Computed values

* SbAsO4 (I41md, no. 109): MS-B86bl theoretical smallest direct gap 1.858 eV
* CdHgZn2S4 (P-42m): evGW0@r2SCAN theoretical smallest direct gap 2.042 eV